First-principles data

According to WC, Mg4STe3 (space group P-4m2) has a theoretical E_g of 1.97 eV.
At the DFT (PBE) level, a sheet of GeSnSe4 (on the lattice of ZrSnSe4) shows a theoretical E_g of 0.21 eV.
At the vdW-DF level, Zn3Ge3P4Br4 (space group Imm2) shows a theoretical E_g of 0.00 eV.
According to RPBE, Al2PAs (space group P-4m2) (on the lattice of Ga2PAs) has a theoretical E_g of 1.44 eV.
At the DFT (PBEsol) level, ZnMgNa2As2 (space group P-4m2) (+2% biaxial strain in the (001) plane, other dimensions held) shows a theoretical E_g of 0.43 eV.
According to DFT (PBEsol), 33R-SiC (space group R3m) has a theoretical E_g of 1.87 eV. Experimentally, it has a band gap of 3.0 eV (33R).
At the HSE06@PBE level, Be2HgCdS4 (space group P3m1) (-0.75% uniaxial strain along [0001]) shows a theoretical E_g of 1.98 eV.
At the PBE+D2 level, Al2NiRu (space group Cmmm) shows a theoretical E_g of 0.00 eV.
According to HSE06@PBE, sphalerite (ZnS) (-2.4% biaxial strain in the (001) plane) has a theoretical E_g of 3.18 eV. Experimentally, unstrained ZnS (β, zincblende, F-43m) has a band gap of 3.84 eV.
At the LAK level, MoVAs2 (space group P3m1) shows a theoretical E_g of 0.00 eV.
At the DFT (r2SCAN) level, W3CrO12 (space group Cm) (at 5 GPa) shows a theoretical E_g of 1.36 eV.
According to LAK, GeSb2Te4 (space group I-4m2) (at 0.5 GPa) has a theoretical E_g of 0.00 eV.